Formula, Case, Functional, Remark, Desorption energy of the etching product [eV]
fivefold site on the (100) surface of ScF₃, "reaction Sc(CO)2* + 3 F* → Sc vacancy + ScF3(CO)2(g) at a top Sc atom (originally bonded to 5 F), 1.62 nm² slab cell", r2SCAN+rVV10, not checked against measurements; a state may be metastable; the vacancy's form may be peculiar to r2SCAN+rVV10, 4.59
"fluorinated (0001)-oriented alpha-phase Al₂O₃, fluorine areal density 15.3×10¹⁴ cm⁻²", "reaction Al(Me2amd)2* + F* → Al vacancy + AlF(Me2amd)2(g) (Me2amd = N,N'-dimethylacetamidinate) at a top Al atom (originally bonded to 3 O and 3 F), 1.37 nm² slab cell", RPBE//r2SCAN+rVV10, not checked against measurements, 0.14
amorphous HfO2 with 6.7 F per nm², "reaction HfBr4* → Hf vacancy + HfBr4(g) at a top Hf atom (originally bonded to 5 F and 1 O), 1.19 nm² cell", RPBE//r2SCAN+rVV10, "not checked against measurements; a state may be metastable; one patch of a glass that a learned potential made; the surface is metastable, as it has a lower form", 0.96
β-ZrF₄ (100) facet, "reaction ZrCl* + 3 F* → Zr vacancy + ZrF3Cl(g) at a top Zr atom (originally bonded to 6 F), 1.54 nm² slab cell", HSE06-D3(BJ)//r2SCAN+rVV10, not checked against measurements, 3.07